| Crystal | Method | Shortest bond from adsorbate N to surface Hf [Å] | Shortest bond from adsorbate Si to surface Si [Å] | Shortest bond from adsorbate Si to surface Hf [Å] | C-N bond length within the adsorbate [Å] | N-Si bond length within the adsorbate [Å] | Si-Cl bond length within the adsorbate [Å] |
|---|---|---|---|---|---|---|---|
| SiClN(CH<sub>3</sub>)<sub>2</sub>/HfSi(210) adsorption system (Si-terminated surface, crystal axes chosen so that b < c < a) | rev-vdW-DF2 | 2.35 | 2.45 | 2.63 | 1.49 | 1.85 | 2.12 |